[HSE06 ΔSCF on r²SCAN+rVV10 geometries] fluorinated monoclinic HfO2(001), with 7.6 bridging F per nm², Hf atom (bonded to 4 Cl, and to O and F of the surface) of intact adsorbed HfCl4, coverage 0.95 per nm² (remark: its lab check passed, but had no case like this; one of several forms of this termination; the surface is metastable, as it has a lower form; less sure for a transition metal in a compound): core-level Hf 4f7/2 binding-energy shift (relative to the substrate's own line) = 0.49 eV